First-principles data

crystal	space group	case	functional	result
Mn4CoP	P4/mcc, no. 124	-	DFT-PBE	density of states N(E) averaged over approximately EF ± 0.4 eV 1.356 states/eV per atom
NbZrO4	P-4m2, no. 115	-	DFT-PBE	density of states N(E) averaged over approximately EF ± 0.2 eV 0.643 states/eV per atom
Be3Ti	R-3m, no. 166	uniaxial strain ∥ [11-20]: +1.6%	DFT-PBEsol	density of states N(E) averaged over approximately EF ± 0.4 eV 0.530 states/eV per atom; spin polarization near the Fermi level -8.84 %; largest local spin magnetic moment μ_spin 0.592 Bohr magnetons; E_strained − E_unstrained 1.816 meV/atom; axial stress under uniaxial loading (tensile positive) 3.581 GPa
Y4MnIn	F-43m, no. 216	-	DFT-PBE	largest local spin magnetic moment μ_spin 2.670 Bohr magnetons